With r²SCAN molecular dynamics, we obtain for a primary Se recoil in WSe₂ (2H polytype, bonded to 3 W, 150-atom cell at 0 K, r2SCAN+rVV10 lattice, recoil about 3° off [0001] and 47° from a bonded neighbour, impact parameter 0.2 Å to the Se atom 3.3 Å ahead, single trajectory at 42.8 eV recoil energy) a kinetic energy of the struck atom (at 62.37 fs) of 0.33 eV, a kinetic energy of the struck atom (at 92.64 fs) of 0.08 eV, a kinetic energy of the struck atom (at 138.68 fs) of 0.08 eV, a kinetic energy of the struck atom (at 209.48 fs) of 0.96 eV, a kinetic energy of the struck atom (at 311.07 fs) of 0.24 eV and a kinetic energy of the struck atom (at 462.72 fs) of 0.72 eV.
With rev-vdW-DF2, we obtain for CH₃O* on Ir(111) at an acac precoverage of 3.1 nm⁻² (1.61 nm² cell, acac: acetylacetonate) (remark: the layer has a lower arrangement that the search missed; the search may have missed a lower arrangement of the layer) a shortest bond from adsorbate O to surface Ir of 2.04 Å, a longest C-H bond length within the adsorbate of 1.12 Å and a C-O bond length within the adsorbate of 1.38 Å.
With PBEsol ΔSCF on r²SCAN+rVV10 geometries, we obtain for a Si atom (bonded to 4 O) of intact adsorbed Si(OEt)4 on monoclinic HfO₂(-111) fluorinated to 18.3 F atoms/nm² (θ = 0.76 nm⁻²) (remark: not checked against measurements; the surface is metastable, as it has a lower form; a bond of the surface opens) a core-level Si 2p3/2 binding-energy shift (relative to Si bonded to 4 O in gaseous Si(OEt)4) of 2.11 eV.
With ωB97M-V/SMD//B3LYP-D4 with no outer waters, we obtain for the aqueous conversion of [Sn(NO3)(OH)(H2O)] (roughly pyramidal, with the ion at the apex, singlet, ligand bound by 2 O) to [Sn(NO3)(OH)(H2O)3] (square pyramidal, singlet, ligand bound by 1 O) (balanced by liquid water; ligand, in any protonation state: nitrate) (remark: not checked against measurements) a standard Gibbs energy change at 25 °C of 21.2 kJ/mol.
Calculations on the band of the Si-O stretch of OH bonded to Si (mixed with the motion of the slab's own bonds; the lower in wavenumber of 2 such; one mode per cell) at the reacting site before the step O-H* + (O)2Hf(C5H5)(NMe2)* → (O)3Hf(C5H5)* + HNMe2 (earlier: HfCp(NMe2)3 binds at O-H and loses NMe2 as HNMe2, then the grafted group loses NMe2 as HNMe2 to another O-H) on amorphous SiO₂ with 4.1 OH/nm² (1.5 nm² surface cell) with rev-vdW-DF2 (remark: such values missed their lab check in r2SCAN+rVV10; one small patch, and a learned potential made the glass) yield a harmonic wavenumber of 894 cm-1.
Calculations on the reaction SiHCl3* → SiHCl2* + Cl* on Si-terminated TaSi2(10-12) precovered with 7.9 Br per nm² (1.53 nm² cell) with harmonic transition-state theory on optB88-vdW//rev-vdW-DF2 (remark: the same calculation in rev-vdW-DF2 missed its lab check on clean surfaces' barriers; the surface itself rearranges; the layer rearranges into a lower form than its reference; the layer rearranges into a higher form than its reference, and a lower one may exist; the layer has a lower arrangement that the search missed; may include a further rebuilding of the surface; only an estimate, as no saddle converged) yield a log10 of the backward rate constant in s⁻¹ (300 °C, per site at unit coverages) of 1.0.
With ωB97M-V/C-PCM//B3LYP-D4, we obtain for the reaction of HF₂⁻(aq) with the low-k SiOCH model cluster Si(CH₃)(OH)₂-OSiH₃ that cleaves the Si–O bond (no further explicit solvent waters, etchant at 1 M, associative pathway) (remark: this method missed its lab check; the change with temperature is unreliable; with so few waters the barrier may be far off) a log10 of the Eyring rate per bond in s⁻¹ (80 °C, 1 mol/L of etchant) of 5.7.
Calculations on K on Ga's site in β-Ga2O3 (C2/m) (charge +1, spin 3/2, on the Ga site with 4 O at a mean 1.84 Å, about C1 symmetry, nucleus: O with 2 Ga at 1.86 to 1.88 Å and 1 K at 2.31 Å, 3.84 Å from the atom with the most spin) with DFT-HSE06 (remark: a lower, rearranged state exists) yield an isotropic ¹⁷O hyperfine coupling a of -19.8 MHz, an axial ¹⁷O hyperfine coupling b (A∥ = a + 2b) of -36.2 MHz, a net spin on the atom (in its Voronoi cell) of 0.687 electrons, a net s spin on the atom (in its PAW sphere) of 0.012 electrons and a net p spin on the atom (in its PAW sphere) of 0.574 electrons.
With rev-vdW-DF2, we obtain for the band of the W-F stretch of F bonded to W (mixed with the bend of OH bonded to Ga and W; the higher in wavenumber of 2 such; one mode per cell) at the reacting site after the step O-H* + WF6 → O-WF5* + HF on amorphous InGaZnO4 with 6.9 OH per nm² (1.2 nm² cell) (remark: not checked against measurements; one small patch, and a learned potential made the glass; the product may have lower forms) an infrared intensity (per cell, field normal to the surface) of 9.8 km/mol.
With LAK on r²SCAN geometries, we obtain for an O atom (bonded to 2 In and 2 Zn; 2.55 Å from the defect) at interstitial H (charge -1; as H on metal; nearest metals In at 1.8 Å, In at 1.9 Å, Zn at 2.8 Å, Ga at 2.9 Å and Zn at 3.2 Å) in amorphous InGaZnO_x (In/Ga/Zn molar ratio 5/1/3) (remark: such values missed their lab check; a learned potential made the glass; usually not the lowest form at this charge) a quadrupole coupling C_Q of ¹⁷O of 0.84 MHz.
With r²SCAN+rVV10//rev-vdW-DF2, we obtain for the reaction CH₃OH* → CH₃O* + H* on Ru(0001) precovered with 1.3 hfac per nm² (1.59 nm² cell, hfac: hexafluoroacetylacetonate) (remark: the same calculation in rev-vdW-DF2 missed its lab check on clean surfaces' barriers; the barrier may be too high, as the path starts above the reactants' lowest state; the clean surface's cell may differ in width) an energy of the transition state less that on the clean surface, both relative to the gas of 0.05 eV.
With HSE06 on r²SCAN+rVV10 geometries, we obtain for perovskite SrZrO3 with 4 Hf for Zr in 8 formula units (one quasi-random cell, stress-free) (remark: not checked against measurements) an energy relative to 0.5 perovskite SrZrO3 + 0.5 perovskite SrHfO3 of -0.1 meV per formula unit.
Calculations on a near-interface C_Si defect in SiO₂/4H-SiC(1-100) (depth 0.3 Å on the 4H-SiC side of interface 2, 3C+1O coordination) with DFT-HSE06 (remark: one site in one model; this method missed its lab check) yield an effective correlation energy U (charge 0) of 3.41 eV and an effective correlation energy U (charge -1) of -0.11 eV.
With ωB97M-V/SMD//B3LYP-D4, we obtain for the aqueous cleavage of the Si-Si bond of SiF2-Si on an edge of a ten-atom cage cut from silicon and capped with H, as on a (100) face (a cluster model of silicon) by acid hydrolysis with H3O⁺ (3 additional explicit water molecules, 1 M etchant, associative mechanism) (remark: this method missed its lab check; probably too high, as the hydronium must stay beside the bond) a Gibbs energy of the reactant complex relative to the separated reactants (25 °C) of 38.9 kJ/mol, a Gibbs energy of the first intermediate relative to the separated reactants (adduct, 25 °C) of 66.4 kJ/mol, a Gibbs energy of the second intermediate relative to the separated reactants (adduct, 25 °C) of 84.1 kJ/mol, a Gibbs energy of the third intermediate relative to the separated reactants (with the bond broken and a new group on the center, 25 °C) of 120.2 kJ/mol and a Gibbs energy of the product complex relative to the separated reactants (25 °C) of -49.4 kJ/mol.
Calculations on a regular Si-O bond near the interface of HfSiO4 on Si(001) (0.1 Å into the Si from interface 1, the upper (001) face of Si against HfSiO4, total charge 0, reaction: Si-O + HF → Si-F + H-O) with DFT-HSE06 (remark: one path at one site in one model; an end point may not be fully relaxed; not checked against measurements) yield a reaction energy (final less initial state) of 1.56 eV.
Calculations on antipolar orthorhombic (Pbca) ZrO₂ doped with 6.25 cat.% In, charge-compensated by oxygen vacancies on 1.56% of the O sites (lattice-matched to the polar phase's (001) plane under -2% biaxial strain, own minimum-energy orientation, cation disorder from a single Zr₃₀In₂O₆₃ SQS) with r²SCAN+rVV10 yield a mean Bader charge of In of 2.00 e, a mean Bader charge of Zr of 2.69 e and a mean Bader charge of O of -1.34 e.
Calculations on a short-circuited capacitor of tetragonal P4mm PbTiO₃(001) with Ru-terminated RuAl(001) electrodes (film of 16 cation layers, bottom termination TiO₂, top termination PbO, CsCl-structure RuAl electrodes matched to the film lattice, ideal abrupt interfaces, single-domain) with r²SCAN+rVV10 (remark: not checked against measurements; the electrode is strained by up to 8.0%; carriers spilled into the film in r2SCAN+rVV10, so barriers and fields reflect a pinned band edge, not the interface; such voltages were far off in lab checks, mostly with the wrong sign) yield a built-in voltage (top electron barrier minus bottom, at zero displacement field) of 0.17 V.
With rev-vdW-DF2//r²SCAN+rVV10, we obtain for octafluorocyclobutane adsorbed on hydroxylated wurtzite ZnO(0001), with 5.6 bridging OH per nm² (coverage 0.92 per nm², intact) (remark: not checked against measurements; the slab has an unscreened polarization field) an adsorption energy (negative if bound) of -0.32 eV.
Calculations on Si randomly substituted for Y in YSi (Cmcm) (c = 6.2/100 per lattice site, or 12% relative to Y sites only) with LDA on PBEsol geometries (remark: many defects may have changed form on relaxing) yield a density of states at the Fermi level of 0.53 states/(eV atom).
With r²SCAN+rVV10, we obtain for the etch step (*N)3Si(OH) + H2O(g) + H2O(g) → (*N)2Si(OH)2 + *NH + H2O(g) (H2O breaking the Si-N back bond, with a second H2O as the proton's relay) on amorphous Si3N4 with 4.3 NH2 and 4.3 NH per nm² (at the Si that starts bonded to O at 1.65, N at 1.74, N at 1.75 and N at 1.77 Å, whose 1.75 Å bond breaks, 1.16 nm² cell) (remark: one patch of a glass that a learned potential made; one site of one small amorphous model; the surface is metastable, as it has a lower form) a Hirshfeld charge of the reacting Si atom (at the transition state) of 0.49 e.
Calculations on gaseous Mo(CH3)3Cl with ωB97M-V//ωB97X-D3(BJ) (remark: the singlet is spin-contaminated, so the true gap may be twice this) yield an energy of the singlet relative to the triplet of 40.7 kJ/mol.
With rev-vdW-DF2, we obtain for the reaction SiHCl3* → SiCl3* + H* on Si-terminated PtSi(011) (axes b < a < c) precovered with 6.3 Cl per nm² (1.58 nm² cell) (remark: this method missed its lab check on clean surfaces' barriers; the surface itself rearranges) an activation barrier from the adsorbed reactant of 1.42 eV and an energy of the transition state relative to the gas-phase reactant of 1.11 eV.
With r²SCAN on r²SCAN+rVV10 geometries, we obtain for N-doped 2H-MoS₂ (P63/mmc) with 2.08% of S sites substituted (7.7×10²⁰ cm⁻³) (layered bulk, neutral dopants in a periodic supercell, undoped r2SCAN+rVV10 lattice parameters, without SOC) (remark: not checked against measurements) a shift on doping of the lowest level into which the conduction band edge splits of 0.043 eV, a spectral weight of the lowest level into which the conduction band edge splits of 84 %, a shift on doping of the second-lowest level into which the conduction band edge splits of 0.202 eV and a spectral weight of the second-lowest level into which the conduction band edge splits of 9 %.
Calculations on the first transition state for Ga–N bond cleavage in Ga(OH)₂(H₂O)-NHGa(OH)₂(H₂O) (GaN cluster model) by HF in water (3 further explicit waters, etchant at 1 mol/L, a path on which the metal first binds the new group; at this point: Ga-F forms) with B3LYP-D4/C-PCM yield a Ga-N distance (bond to the leaving group) of 1.963 Å, a magnitude of the imaginary frequency of 97 cm-1, a Ga-F distance (forming bond) of 2.506 Å and an angle between the forming bond and the bond to the leaving group of 79 degrees.
Calculations on the reaction Si3H8* → SiH3SiH2SiH2* + H* on Si-terminated IrSi(011) (axes b < a < c) precovered with 2.5 CH2CHCH2 per nm² (supercell area of 1.57 nm²) with optB88-vdW//rev-vdW-DF2 (remark: the same calculation in rev-vdW-DF2 missed its lab check on clean surfaces' barriers; it may split as it lands; the saddle has no imaginary mode on a rigid slab; the layer rearranges into a higher form than its reference, and a lower one may exist; the saddle is mainly another motion than the bond's breaking) yield an activation barrier from the adsorbed reactant of 0.48 eV.
Calculations on the reaction Zr(N(CH3)2)3Cp(g) + 4 SiH3Cl(g) → ZrSi2(s) + CpH(g) + 3 CH3NCH2(g) + 2 SiCl2(g) + 7 H2(g) with rev-vdW-DF2 (remark: this method missed its lab check, putting depositions too far uphill) yield an electronic reaction energy of 6.36 eV, a reaction free energy with each gas at 1 bar (200 °C) of 0.63 eV, a reaction free energy with each gas at 1 bar (300 °C) of -0.41 eV and a reaction free energy with each gas at 1 bar (400 °C) of -1.45 eV.
Calculations on OH⁻ attack on the Si-Si bond of SiH₂(NH₂)-SiH₃ in water (cluster model of silicon-rich silicon nitride) (3 additional explicit water molecules, 1 M etchant, associative mechanism) with LC-ωPBE-D3(BJ)/SMD//B3LYP-D4 (remark: this method missed its lab check; the change with temperature is unreliable) yield a log10 of the Eyring rate per bond in s⁻¹ (80 °C, 1 mol/L of etchant) of 4.6.
Calculations on Ge on Se's site in Zn4SeS3 (P-43m) (an ordered alloy, in the growth that favours it most, with chemical potentials relative to the elements of 0 eV for Ge and -1.7 eV for Se) with r²SCAN with HSE06 band edges (remark: not checked against measurements) yield a formation energy with Fermi level in mid gap of 2.50 eV.
Calculations on vacancy-assisted ruthenium migration in HfC (Fm-3m) (substitutional on the C site, paired with V_C) with DFT-r2SCAN (remark: not checked against measurements; activation energies built on it missed their lab check) yield a migration barrier (in all three dimensions) of 2.84 eV and a top of the highest hop in which the guest moves (above the lowest guest-vacancy pair) of 0.42 eV.
Calculations on the removal of one surface atom as GaCl3(g) on initially bare In0.5Ga0.5As(110), after adsorbing 4.1 Cl per nm² (1.46 nm² cell) with HSE06//r²SCAN+rVV10 (remark: not checked against measurements; a rebuilt layer, which a real surface needn't reach; an upper bound; the alloy is an ordered stand-in) yield a removal energy (at the easiest site found, with any ligands taken from the surface) of 1.83 eV.
Calculations on an O atom (bonded to 2 In and 2 Zn; 3.41 Å from the defect) at an O vacancy holding one H (charge -1; as H on metal; the missing O was bonded to 1 In and 3 Zn; nearest metals Zn at 1.3 Å, In at 2.0 Å, Zn at 2.1 Å, Zn at 2.3 Å and Zn at 3.1 Å) in In-Zn-O in the amorphous phase (In:Zn at. ratio 1:3) with DFT-r2SCAN (remark: such values missed their lab check; a learned potential made the glass; it may ionize in a larger cell; metals trap two of the electrons, and in HSE06 such forms are almost never as stable as charge +1) yield a quadrupole coupling C_Q of ¹⁷O of -1.72 MHz and a field-gradient asymmetry η of 0.77.
Calculations on an O atom (bonded to 4 In; 3.43 Å from the defect) at an O vacancy (charge +2; the missing O was bonded to 3 In; nearest metals In at 2.4 Å, In at 2.6 Å, In at 2.8 Å, In at 2.8 Å and Ga at 2.9 Å) in In-Ga-O in the amorphous phase (In:Ga at. ratio 3:1) with LAK on r²SCAN geometries (remark: such values missed their lab check; a learned potential made the glass) yield a quadrupole coupling C_Q of ¹⁷O of -1.29 MHz.